MoScC2 (space group Cm), treated as non-magnetic; r²SCAN; mass per unit volume: 6.17 g/cm³; crystal binding energy relative to isolated atoms: 6.68 eV atom⁻¹; DOS at E_F: 0.451 per eV per atom
ScSiSe3 (space group R-3); r²SCAN; theoretical minimum vertical gap between the valence and conduction bands: 1.63 eV; theoretical band-gap energy (incl. SOC): 1.52 eV